| Crystal | Space group | Theory | Remark | Result | observed |
|---|---|---|---|---|---|
| FeAl2Cd4 | C2/m | DFT (r2SCAN) | - | density 7.051 g/cm³; mean distance to the nearest neighbour 2.655 Å; lattice constant a 7.069 Å; lattice constant b 8.242 Å; lattice constant c 9.073 Å; β of the conventional cell 94.49 ° | - |
| GaInCo6Sc4 | P-3m1, No. 164 | DFT (PBEsol) | - | density 6.973 g/cm³; mean distance to the nearest neighbour 2.515 Å; lattice constant a 5.032 Å; lattice constant c 7.798 Å; mean distance from Ga to its 6 nearest neighbours 2.443 Å; mean distance from In to its 6 nearest neighbours 2.549 Å | - |
| SrMgZnAuGa2 | C2/m | DFT (r2SCAN) | - | density 6.784 g/cm³; mean distance to the nearest neighbour 2.728 Å; lattice constant a 16.71 Å; lattice constant b 4.433 Å; lattice constant c 7.620 Å; β of the conventional cell 117.0 ° | - |
| SnAgFrCl2F4 | C2, No. 5 | hybrid DFT (HSE06) | - | density 4.123 g/cm³; mean distance to the nearest neighbour 2.272 Å; lattice constant b 10.70 Å; lattice constant c 6.798 Å; β of the conventional cell 99.49 °; mean distance from F to its nearest neighbour 1.973 Å | - |
| ZnLi5Cu8 | C2/m, No. 12 | DFT (r2SCAN) | - | density 5.982 g/cm³; mean distance to the nearest neighbour 2.496 Å; lattice constant a 4.531 Å; lattice constant b 17.82 Å; lattice constant c 4.533 Å; β of the conventional cell 112.6 ° | - |
| BaO | P4/nmm, No. 129 | HSE06+D3 | - | density 6.241 g/cm³; mean distance to the nearest neighbour 2.563 Å; mean distance from Ba to its 4 nearest neighbours 2.563 Å | BaO (rock salt, Fm-3m): density = 5.992 g/cm³ (298 K, X-ray density) |
| SrCa3Pt2Cu2Al8 | Cm | DFT (r2SCAN) | - | density 4.838 g/cm³; mean distance to the nearest neighbour 2.624 Å; lattice constant a 8.336 Å; lattice constant b 14.41 Å; lattice constant c 5.768 Å; β of the conventional cell 111.2 ° | - |
| Ga4Cu | P3121, No. 152 | DFT (r2SCAN) | - | density 6.821 g/cm³; mean distance to the nearest neighbour 2.506 Å; lattice constant a 5.991 Å; lattice constant c 8.045 Å; mean distance from Ga to its 8 nearest neighbours 2.746 Å | - |
| Cd4Zn2S5Se | P1, No. 1 | hybrid DFT (HSE06) | - | density 4.722 g/cm³; mean distance to the nearest neighbour 2.433 Å; lattice constant a 5.765 Å; lattice constant b 5.796 Å; lattice constant c 9.091 Å; mean distance from Zn to its 4 nearest neighbours 2.380 Å | - |
| ordered SrTe1.5Se1.5 | Cm, No. 8 | hybrid DFT (HSE06) | - | density 5.664 g/cm³; mean distance to the nearest neighbour 2.769 Å; lattice constant a 10.65 Å; lattice constant b 10.65 Å; lattice constant c 4.110 Å; β of the conventional cell 90.59 ° | - |
| GaAlAg12In2 | I4/mmm, No. 139 | DFT (r2SCAN) | - | density 9.547 g/cm³; mean distance to the nearest neighbour 2.881 Å; lattice constant a 8.312 Å; lattice constant c 8.160 Å; mean distance from Al to its 12 nearest neighbours 2.886 Å; mean distance from Ga to its 12 nearest neighbours 2.903 Å | - |
| ordered GeTe0.5Se0.5 | P4/mmm, No. 123 | r²SCAN+rVV10 | - | density 6.069 g/cm³; mean distance to the nearest neighbour 2.886 Å; mean distance from Te to its 6 nearest neighbours 2.887 Å; mean distance from Se to its 6 nearest neighbours 2.887 Å | - |
| ordered Zr0.5Ti0.5Pt5 | C2/m, No. 12 | DFT (r2SCAN) | - | density 18.50 g/cm³; mean distance to the nearest neighbour 2.738 Å; lattice constant a 7.858 Å; lattice constant b 8.020 Å; lattice constant c 6.266 Å; β of the conventional cell 108.2 ° | - |
| Cs2SnBr3ClI2 | Fmm2 | hybrid DFT (HSE06) | - | density 4.117 g/cm³; mean distance to the nearest neighbour 2.941 Å; lattice constant a 11.11 Å; lattice constant b 11.56 Å; lattice constant c 11.47 Å; mean distance from Br to its nearest neighbour 2.635 Å | - |
| Sn2AlNaO6 | R3, No. 146 | DFT (PBEsol) | - | density 5.641 g/cm³; mean distance to the nearest neighbour 1.981 Å; lattice constant a 5.257 Å; lattice constant c 14.15 Å; mean distance from Sn to its 6 nearest neighbours 2.093 Å | - |
| Mo12NbTaTi2 | I4/mmm, No. 139 | DFT (r2SCAN) | - | density 9.932 g/cm³; mean distance to the nearest neighbour 2.740 Å; lattice constant a 6.335 Å; lattice constant c 12.67 Å; mean distance from Nb to its 8 nearest neighbours 2.744 Å; mean distance from Ta to its 8 nearest neighbours 2.751 Å | - |
| LuNiIn2 | Cmcm | DFT (r2SCAN) | - | density 9.693 g/cm³; mean distance to the nearest neighbour 2.696 Å; lattice constant a 4.237 Å; lattice constant b 10.24 Å; lattice constant c 7.317 Å; mean distance from Lu to its 13 nearest neighbours 3.206 Å | - |
| SiN | Pnnm, No. 58 | hybrid DFT (HSE06) | - | density 2.812 g/cm³; mean distance to the nearest neighbour 1.736 Å; lattice constant a 4.785 Å; lattice constant b 7.215 Å; lattice constant c 2.880 Å; mean distance from Si to its 4 nearest neighbours 1.893 Å | SiN (phase not stated): density = 3.17 g/cm³ (silicocyanogen, (Si2N2)x) |
| Bi2SeSCl2 | Pmc21 | r²SCAN+D3(BJ) | - | density 6.091 g/cm³; mean distance to the nearest neighbour 2.762 Å; lattice constant a 3.997 Å; lattice constant b 11.13 Å; lattice constant c 7.355 Å; mean distance from S to its 3 nearest neighbours 2.691 Å | - |
| Hg3Pb3SeTe2S3 | Cm, No. 8 | DFT (r2SCAN) | - | density 7.372 g/cm³; mean distance to the nearest neighbour 2.709 Å; lattice constant a 15.80 Å; lattice constant b 4.346 Å; lattice constant c 11.12 Å; β of the conventional cell 102.7 ° | - |
| Ir4SbAs3Te4 | P1 | hybrid DFT (HSE06) | - | density 11.15 g/cm³; mean distance to the nearest neighbour 2.551 Å; lattice constant a 6.229 Å; lattice constant b 6.230 Å; lattice constant c 6.240 Å; mean distance from As to its 4 nearest neighbours 2.541 Å | - |
| KMgZn3Bi3 | R3m | DFT (r2SCAN) | - | density 6.277 g/cm³; mean distance to the nearest neighbour 2.870 Å; lattice constant a 4.610 Å; lattice constant c 38.23 Å; mean distance from Mg to its 4 nearest neighbours 2.911 Å; mean distance from Zn to its 4 nearest neighbours 2.865 Å | - |
| Zn4Au2EuSrGe2 | Amm2, No. 38 | DFT (PBEsol) | - | density 8.813 g/cm³; mean distance to the nearest neighbour 2.676 Å; lattice constant a 5.965 Å; lattice constant b 5.998 Å; lattice constant c 10.96 Å; mean distance from Eu to its 16 nearest neighbours 3.354 Å | - |
| Mn3NbTaTi | I4/mmm, No. 139 | DFT (PBEsol) | - | density 9.990 g/cm³; mean distance to the nearest neighbour 2.591 Å; lattice constant a 4.244 Å; lattice constant c 17.96 Å; mean distance from Nb to its 8 nearest neighbours 2.602 Å; mean distance from Ta to its 8 nearest neighbours 2.602 Å | - |
| Zr8In4Al3Ga | I4/mmm | DFT (r2SCAN) | - | density 6.781 g/cm³; mean distance to the nearest neighbour 2.979 Å; lattice constant a 6.147 Å; lattice constant c 17.37 Å; mean distance from Al to its 12 nearest neighbours 2.992 Å; mean distance from Ga to its 12 nearest neighbours 2.989 Å | - |
| K2SiF2Br2Cl2 | Fmmm, No. 69 | hybrid DFT (HSE06) | - | density 2.684 g/cm³; mean distance to the nearest neighbour 2.336 Å; lattice constant a 9.040 Å; lattice constant b 9.957 Å; lattice constant c 10.31 Å; mean distance from K to its 12 nearest neighbours 3.481 Å | - |
| Al4Mn4SiGe3 | I4mm, No. 107 | DFT (PBEsol) | - | density 5.597 g/cm³; mean distance to the nearest neighbour 2.468 Å; lattice constant a 5.427 Å; lattice constant c 11.56 Å; mean distance from Ge to its 9 nearest neighbours 2.591 Å; mean distance from Si to its 9 nearest neighbours 2.568 Å | - |
| In4Au4Ca2SrBa | C2/m, No. 12 | DFT (r2SCAN) | - | density 8.056 g/cm³; mean distance to the nearest neighbour 2.988 Å; lattice constant a 17.76 Å; lattice constant b 4.846 Å; lattice constant c 8.426 Å; β of the conventional cell 118.1 ° | - |
| Ga5BAs6 | Pm, No. 6 | DFT (r2SCAN) | doubtful: two programs disagree under PBEsol | density 5.296 g/cm³ | - |
| Hf5ZrO2 | C2 | DFT (r2SCAN) | - | density 12.30 g/cm³; mean distance to the nearest neighbour 2.237 Å; lattice constant a 9.680 Å; lattice constant b 5.553 Å; lattice constant c 5.103 Å; β of the conventional cell 90.31 ° | - |
| AlGa2P3 | F222, No. 22 | DFT (PBEsol) | - | density 4.486 g/cm³; mean distance to the nearest neighbour 2.477 Å; lattice constant a 2.791 Å; lattice constant b 6.765 Å; lattice constant c 20.34 Å; mean distance from P to its 6 nearest neighbours 2.593 Å | - |
| Ag4CuNi4 | C2/m | DFT (r2SCAN) | - | density 9.831 g/cm³; mean distance to the nearest neighbour 2.512 Å; lattice constant a 9.576 Å; lattice constant b 2.797 Å; lattice constant c 9.836 Å; β of the conventional cell 110.6 ° | - |